DFT results

* bare Si(100), with buckled dimers (p(2×2)), O atom (bonded to H and Si, and to Si of the surface) of intact adsorbed SiMe3(OH), coverage 0.85 per nm²: HSE06 ΔSCF on r²SCAN+rVV10 geometries (remark: not checked against measurements; at best metastable, as a reacted form is lower) core-level O 1s binding-energy shift (relative to O bonded to H and Si in gaseous SiMe3(OH)) 0.92 eV
* •Si≡Si_2O centre near the interface of Si(001)/SiO<sub>2</sub>/La:HfO<sub>2</sub>, 0.5 Å into the Si from interface 1, the upper (001) face of Si against SiO2, total charge 0, reaction: Si• + H2 → Si-H + H: RPBE (remark: one path at one site in one model; the released atom ends up bonded, not free; may include a change elsewhere in the stack; the same calculation in HSE06 missed its lab check) forward barrier 1.04 eV
* SiMe2(NMe2)2 adsorbed on bare β-Ga2O3(010), coverage 0.73 per nm², reacted: split into SiC4H12N (on Ga and O) and C2H6N (on Ga), 1 Si-N bond opened: rev-vdW-DF2//r²SCAN+rVV10 (remark: not checked against measurements; the surface is metastable, as it has a lower form; other products may be lower) reactive adsorption energy from the gas (negative if exothermic) -3.64 eV
* Mo(CH<sub>3</sub>NCH<sub>2</sub>)(N(CH<sub>3</sub>)<sub>2</sub>) on Mo(111): optB88-vdW//rev-vdW-DF2 (remark: the same calculation in rev-vdW-DF2 missed its lab check) formation energy (against Mo(s), CH4(g), NH3(g) and H2(g)) 1.28 eV